gaseous GeHI3, name: triiodogermane / binary-encounter-Bethe (BEB) theory on G0W0 levels//ωB97X-D3(BJ) (remark: not checked against measurements) / electron-impact ionization rate constant (Maxwellian EEDF, T$_e$ = 2 eV): 1.1e-15 m³/s / electron-impact ionization rate constant (Maxwellian EEDF, T$_e$ = 3 eV): 7.7e-15 m³/s / electron-impact ionization rate constant (Maxwellian EEDF, T$_e$ = 5 eV): 4.3e-14 m³/s / electron-impact ionization rate constant (Maxwellian EEDF, T$_e$ = 10 eV): 1.9e-13 m³/s
AlN(0001) with 75% F coverage relative to the top-layer Al sites, surface Al atom (bonded to 3 N, and to N of the adsorbate; 1.6 Å below the adsorbate-free surface's top heavy atom; one of 2 alike) beside intact adsorbed Hf(NMe2)4, surface coverage 1.00 nm⁻² / PBEsol ΔSCF on r2SCAN+rVV10 geometries (remark: its lab check passed, but had no case like this; the slab has an unscreened polarization field; partly dissociated, with a bond stretched by over 18%; the slab's own field lowers the top's lines by roughly 0.55 eV against the substrate's; a bond of the surface opens) / aluminum 2p3/2 core-electron binding energy shift (ΔCEBE) from the same level in the substrate: 0.03 eV
amorphous indium gallium zinc oxide with an atomic ratio of In:Ga:Zn = 1:4:1, O atom (bonded to 1 In, 1 Ga and 1 Zn; 2.95 Å from the defect) at interstitial H (charge -1; as H on metal; nearest metals In at 1.9 Å, In at 2.1 Å, Ga at 2.8 Å, In at 3.0 Å and Ga at 3.0 Å) / HSE06 on r2SCAN geometries (remark: such values missed their lab check; a learned potential made the glass; usually not the lowest form at this charge) / C_Q(¹⁷O): 5.87 MHz
surface reaction SiH$_2$Cl$_2$(ad) → SiHCl$_2$(ad) + H(ad) on the Si termination of C54-TiSi$_2$(111) in the presence of 5.9 preadsorbed I atoms per nm², in-plane cell area 1.36 nm² / rev-vdW-DF2 (remark: not checked against measurements; the surface itself rearranges; the layer rearranges into a lower form than its reference; an adsorbed state may be short-lived; the layer has a lower arrangement that the search missed) / ΔE$_{rxn}$ (species adsorbed separately): 0.15 eV
Zn_4 on 2D hexagonal BN (monolayer), lowest-energy isomer identified, without surface reaction / r2SCAN+rVV10 (remark: this method missed its lab check) / average adatom–adatom binding energy per atom of the cluster, isolated-adatom reference (positive = attractive): 0.32 eV / E$_{detach}$ (one atom to an isolated adatom): 0.77 eV / formation energy per metal atom (reference: bulk metal): 1.22 eV / mean adsorption energy per atom relative to free atoms (positive = exothermic): 0.47 eV / fragmentation energy, N → 2 + 2 atoms, both fragments adsorbed: 1.10 eV
substitutionally doped 2H-WSe$_2$ (P63/mmc, V on W, site fraction 12.5%, N_V = 2.0×10²¹ cm⁻³), layered bulk, neutral dopants in a periodic supercell, undoped r2SCAN+rVV10 lattice parameters, without SOC / TASK on r2SCAN+rVV10 geometries (remark: not checked against measurements) / average energy of the spin-minority V d-derived level within the conduction band, referenced to the valence-band maximum: 2.34 eV / bottom of the minority-spin V d level in the conduction band above the valence band edge: 1.60 eV / upper edge of the minority-spin V d resonance in the conduction band relative to the VBM: 2.72 eV / fractional occupation of the conduction-band V d level in the minority spin channel: 0.0 % / share on V of the minority-spin V d level in the conduction band: 37 %
initially clean amorphous HfO$_2$ in which O is replaced by 2 Cl, 0.8 per square nanometre, recoil ejection of HfCl from the surface, collective outward surface-normal recoil of 20.46 eV on HfCl with its co-shared ligands, 5 Hf-O and 1 Cl-Hf substrate bonds, Hf 1.50 Å below the highest atom, 1.19 nm² cell, 0 K, one trajectory, ejecta = kicked atoms and ligands that came along, less those that separated / r2SCAN molecular dynamics (remark: a learned potential made the glass) / kinetic energy associated with the fragment's normal velocity at 110.76 fs: 4.56 eV / kinetic energy associated with the fragment's normal velocity at 137.45 fs: 3.67 eV / kinetic energy associated with the fragment's normal velocity at 163.75 fs: 3.53 eV / kinetic energy associated with the fragment's normal velocity at 194.62 fs: 2.29 eV / kinetic energy associated with the fragment's normal velocity at 231.51 fs: 1.87 eV / kinetic energy associated with the fragment's normal velocity at 273.51 fs: 1.68 eV
TaI$_2$(ads) on Al$_3$Ta(110) with Al termination and a precoverage of 17.2 Al/nm², in-plane cell area 1.4 nm² / rev-vdW-DF2 (remark: the surface itself rearranges; an adsorbed state may be short-lived) / shortest Ta-Al distance (adsorbate Ta, surface Al): 2.67 Å / shortest I-Al distance (adsorbate I, surface Al): 2.70 Å / max. Ta-I bond length (adsorbate): 3.04 Å